First-principles data

According to harmonic transition-state theory on r2SCAN+rVV10//rev-vdW-DF2, the loss of one H atom from adsorbed N₂H₄ to the Mo(110) surface, leaving NH₂NH* and H*, at a (CH₃)₃CN precoverage of 1.7 per nm² (surface cell area 1.75 nm²) (remark: the same calculation in rev-vdW-DF2 missed its lab check on clean surfaces' barriers; any barrier to entering the layer is left out) has a log10 of the reactive sticking probability at 300 °C, assuming no blocking by the layer of 0.0.
According to harmonic transition-state theory on RPBE//rev-vdW-DF2, the reaction Ru(Me-amd)2(CO)2* → Ru(CH3NC(CH3)NCH2)(Me-amd)(CO)2* + H* on Ru(0001) precovered with 10.1 H per nm² (1.59 nm² cell, Me-amd: N,N'-dimethylacetamidinate) (remark: the search may have missed a lower arrangement of the layer; any barrier to entering the layer is left out; may be too fast, as any rise to the separated fragments isn't counted) has a log10 of the reactive sticking probability at 300 °C, assuming no blocking by the layer of -23.8.
According to harmonic transition-state theory on RPBE//rev-vdW-DF2, the reaction Rh(cod)(Cp)* → Rh(cyclo[CH2CH2CHCHCH2CHCHCH])(Cp)* + H* on Rh(111) precovered with 3.8 NH per nm² (1.57 nm² cell, cod: 1,5-cyclooctadiene) (remark: any barrier to entering the layer is left out; may be too fast, as any rise to the separated fragments isn't counted) has a log10 of the reactive sticking probability at 300 °C, assuming no blocking by the layer of -16.1.
At the harmonic transition-state theory on optB88-vdW//rev-vdW-DF2 level, the reaction Ir(EtCp)(cod)* → Ir(cyclo[CCH2CH2CHCHCH2CH2CH])(EtCp)* + H* on Ir(111) precovered with 5.6 NH per nm² (1.61 nm² cell, cod: 1,5-cyclooctadiene) (remark: the same calculation in rev-vdW-DF2 missed its lab check on clean surfaces' barriers; the layer has a lower arrangement that the search missed; the layer rearranges into a higher form than its reference, and a lower one may exist; the search may have missed a lower arrangement of the layer; any barrier to entering the layer is left out; may be too fast, as any rise to the separated fragments isn't counted) shows a log10 of the reactive sticking probability at 300 °C, assuming no blocking by the layer of -4.8.
At the harmonic transition-state theory on RPBE//rev-vdW-DF2 level, the reaction Al(acac)I2* → Al(acac)I* + I* on Al-terminated θ-CuAl2(001) (acac: acetylacetonate) shows a log10 γ at 300 °C, γ = reaction probability per gas-surface collision of -4.0.
According to harmonic transition-state theory on RPBE//rev-vdW-DF2, the reaction Al(C2H5)2(Cp)* → Al(C2H5)2* + (Cp)* on Al-terminated γ-TiAl(110) (remark: no saddle was found on the path; a reactant or product has no intact minimum; further bonds break past the saddle) has a log10 γ at 300 °C, γ = reaction probability per gas-surface collision of -10.3.
At the harmonic transition-state theory on optB88-vdW//rev-vdW-DF2 level, the reaction SiH2Cl2* → SiHCl2* + H* on Si-terminated C54-TiSi2(111) precovered with 10.3 Cl per nm² (1.36 nm² cell) (remark: the same calculation in rev-vdW-DF2 missed its lab check on clean surfaces' barriers; the layer has a lower arrangement that the search missed; the surface itself rearranges; counts from the reactant's rearranged layer; the top may be too high, as its layer is in a higher form than the reactant's; may include a further rebuilding of the surface) shows a log10 of the reactive sticking probability at 300 °C, assuming no blocking by the layer of -14.0.